{"formula": "orthorhombic TiNb₃Mo₄", "sg": "Pmmm", "case": "Hf-on-Nb substitution (site 1 of 2), 16.7% Hf doping", "xc": "PBEsol", "remark": "doubtful", "density of states within about 0.4 eV of the Fermi level [states/eV per atom]": 0.987}
{"formula": "rhombohedral ScZn₃InO₆", "sg": "R3m", "case": "neutral O vacancy (site 4 of 6), 33-atom simulation cell", "xc": "DD-RSH-CAM", "remark": "doubtful", "computed widest gap near the Fermi level [eV]": 1.841}
{"formula": "tetragonal Ti₅Ru₄Ga", "sg": "P4/mmm", "case": "neutral Ru vacancy (site 2 of 2), 40-atom simulation cell", "xc": "r2SCAN", "density of states within about 0.4 eV of the Fermi level [states/eV per atom]": 0.457}
{"formula": "tetragonal ZrFeNiSi₂", "sg": "I4̄m2", "xc": "MACE-MPA-0 (machine-learned potential)", "elastic constant C44 [GPa]": 104.0, "Poisson's ratio (Hill average)": 0.275, "longitudinal speed of sound in a polycrystal [km/s]": 6.710, "transverse speed of sound in a polycrystal [km/s]": 3.740, "elastic Debye temperature [K]": 516.6}
{"formula": "cubic CuGaGe", "sg": "F4̄3m", "xc": "PET-MAD-S 1.6 (machine-learned potential)", "bulk modulus [GPa]": 88}
{"formula": "AuGaSe2", "sg": "Pna21", "case": "(010) surface, 4.3 Å film", "xc": "LDA", "electron affinity [eV]": 4.26}
{"formula": "L21 HfNi₂Sn", "xc": "r2SCAN", "density of states within about 0.4 eV of the Fermi level [states/eV per atom]": 0.488}
{"formula": "rhombohedral barium bismuthate", "case": "Pd-on-Bi substitution (site 2 of 2), substitution level 1/8", "xc": "SevenNet-0 (machine-learned potential)", "substitution energy [eV]": 2.39}
{"formula": "triclinic Sn₃Si₄C₃", "sg": "P1", "case": "P-on-C substitution (site 3 of 3), substitution level 1/9", "xc": "PBEsol", "substitution energy [eV]": -0.84}
{"formula": "tetragonal Ca₅RhPd₄", "sg": "P4/mmm", "case": "(110)-oriented surface, d_slab = 9.9 Å", "xc": "PBEsol", "surface energy [J/m2]": 0.89}
{"formula": "tetragonal Cu₂MoSe₄", "sg": "I4̄2m", "case": "atomically thin sheet, thickness 1 layer", "xc": "optB86b-vdW", "ionization energy [eV]": 5.34}
{"formula": "orthorhombic ordered Ge₀.₇₅Si₀.₂₅", "sg": "Pmm2", "case": "(010)-oriented surface, 6.5 Å slab, dangling bonds saturated with H", "xc": "PBEsol", "electron affinity [eV]": 3.67}
{"formula": "hexagonal calcium zinc oxysulfide", "sg": "P6₃mc", "case": "(112̄0)-oriented surface, d_slab = 3.7 Å", "xc": "r2SCAN", "surface energy [J/m2]": 0.74}
{"formula": "trigonal RbMgSbBr₆", "sg": "P312", "case": "(112̄0)-oriented surface, d_slab = 7.1 Å", "xc": "PBEsol+D3", "remark": "doubtful: it includes the strain energy of another functional's geometry", "surface energy [J/m2]": 0.25}
{"formula": "tetragonal RhNiZn₂", "sg": "P4/mmm", "xc": "r2SCAN+rVV10", "density of states within about 0.4 eV of the Fermi level [states/eV per atom]": 0.389}
{"formula": "hexagonal YNi₂Ge", "sg": "P6₃/mmc", "xc": "MACE-MPA-0 (machine-learned potential)", "bulk modulus [GPa]": 100}